CaAg2Ge2 [I4/mmm] was studied in revTPSS, where its density of states within about 0.2 eV of the Fermi energy equals 0.295 states/eV per atom.

Zr3Sb [Pm-3m] (on the lattice of Ti3Sb) was studied in HSE06, where its density of states within about 0.2 eV of the Fermi energy equals 1.152 states/eV per atom and its Fermi-surface average of vF equals 3.612 10⁵ m/s.

Within LDA, ScIn3 [I4/mmm] is found to have a density of states within about 0.2 eV of the Fermi energy of 0.551 states/eV per atom and a Fermi-surface average of vF of 6.663 10⁵ m/s.

ikunolite (Bi4S3) [R-3m] was studied in PBEsol, where its density of states within about 0.2 eV of the Fermi energy equals 0.176 states/eV per atom, its modulus of rigidity (Hill average) equals 18.34 GPa, its Hill-averaged Young's modulus equals 48.12 GPa, its elastic stiffness constant C11 equals 80.87 GPa, its elastic stiffness constant C12 equals 39.89 GPa and its elastic stiffness constant C13 equals 31.38 GPa.